First-principles data

| Crystal | Symmetry | System | Functional | Remark | Result |
|---|---|---|---|---|---|
| Zr2Pt3Pd3 | Pmmm | - | DFT-r2SCAN | - | reflectivity at 589 nm 63.08 %; real refractive index (589 nm) 6.068; extinction coefficient at 589 nm 3.973; real refractive index (193 nm) 1.059; extinction coefficient at 193 nm 2.147 |
| FeCuSb2O6 | R3 | on the lattice of FeCuBi2O6 | DFT-PBEsol | doubtful: the cells may be in different spin or electronic states, so their differences needn't come from the stated change | reflectivity at 589 nm 27.80 %; real refractive index (589 nm) 2.564; extinction coefficient at 589 nm 1.226; real refractive index (193 nm) 1.745; extinction coefficient at 193 nm 1.187 |
| MgGa2GeO6 | R3 | on the lattice of MgGa2SnO6 | HSE06+BSE | - | reflectivity at 589 nm 12.35 %; real refractive index (589 nm) 2.083 |
| TaMo2Si2C5 | P3m1 | - | DFT-PBEsol | - | reflectivity at 589 nm 40.22 %; real refractive index (589 nm) 2.767; real refractive index (193 nm) 1.968; extinction coefficient at 193 nm 1.745 |